Simulation summary

formula, case, method, remark, result
"hydroxylated HfO2(-111) of the monoclinic phase, with 2.3 terminal and 2.3 bridging OH groups per nm²", "reaction O-SiH(NMe2)2* + H2O → O-SiH(NMe2)(OH)* + HNMe2 (co-reactant's ligand exchange; following O-H* + SiH(NMe2)3 → O-SiH(NMe2)2* + HNMe2; the grafted Si is bonded to one O of the surface), 1.31 nm² cell", HSE06-D3(BJ)//r2SCAN+rVV10, -, vacuum-referenced LUMO level of the slab after the step and desorption of any gaseous product -1.54 eV
H-terminated Ge(111) (one H per surface Ge atom), "etch step (*Ge)3GeH + NF2(g) → (*Ge)3Ge• + NHF2(g) (NF2• taking H), 1.25 nm² cell", r2SCAN+rVV10, "its k-points omit Γ, so the gap may be too wide", vacuum-referenced energy of the slab's lowest unoccupied state after reaction and desorption of any volatile product -4.15 eV
(101)-oriented α-cristobalite SiO2 with 4.9 single surface silanol groups per square nanometer, "etch step (*O)Si(CH3)3 + HF(g) + H2O(g) → *OH + H2O(g) + SiF(CH3)3(g) (HF breaking the last Si-O back bond, with H2O as the proton's relay), 1.63 nm² cell", HSE06-D3(BJ)//r2SCAN+rVV10, -, vacuum-referenced energy of the slab's lowest unoccupied state after reaction and desorption of any volatile product -1.46 eV
β-Si3N4(0001) functionalized with 6.0 NH2 and 6.0 NH per square nanometer, "reaction N-H* + AlH3(NEtMe2) → N-AlH2(NEtMe2)* + H2 (first ligand exchange), 1.50 nm² cell", HSE06-D3(BJ)//r2SCAN+rVV10, -, vacuum-referenced LUMO level of the slab after the step and desorption of any gaseous product -0.55 eV